PBEsol + dilute-defect thermodynamics predicts that Al3Lu in Pm-3m (0.2 at.% excess Al) (remark: the same calculation in r2SCAN missed its lab check on diffusion in compounds) has a sum of effective vacancy formation energy and migration energy for diffusion via Al vacancies at 300 °C of 2.66 eV, an E_a = E_f + E_m for diffusion mediated by Lu antisite-vacancy pairs at 300 °C, effective value of 6.39 eV and a Q_eff (300 °C, Al interstitial, formation + migration) of 1.80 eV.
RPBE + dilute-defect thermodynamics gives MoAl5 in R-3c, #167 (Al-rich by 0.2 at.%) (remark: the same calculation in r2SCAN missed its lab check on diffusion in compounds) an E_a,eff for V_Al-mediated diffusion along [001] at 300 °C (formation + migration) of 1.51 eV, an Arrhenius activation energy of D_c for the Al antisite-vacancy pair at 300 °C, including defect formation and migration of 4.32 eV and an Arrhenius activation energy of D_c for the Mo antisite-vacancy pair at 300 °C, including defect formation and migration of 5.90 eV.
RPBE + dilute-defect thermodynamics predicts that Al3Ni in Pnma (0.2 at.% excess Ni) (remark: the same calculation in r2SCAN missed its lab check on diffusion in compounds) has an E_a,eff for V_Al-mediated diffusion along [001] at 300 °C (formation + migration) of 1.47 eV, a c-axis effective activation energy for diffusion mediated by Al interstitials at 300 °C, E_f + E_m of 2.73 eV and a c-axis effective activation energy for diffusion mediated by Ni interstitials at 300 °C, E_f + E_m of 1.60 eV.
r²SCAN + dilute-defect thermodynamics gives Al2Ti in Cmmm (0.2 at.% excess Ti, with the a axis shorter than b) (remark: this method missed its lab check on diffusion in compounds) an E_a,eff for V_Al-mediated diffusion along [001] at 300 °C (formation + migration) of 2.53 eV and a c-axis effective activation energy for diffusion mediated by Al interstitials at 300 °C, E_f + E_m of 4.32 eV.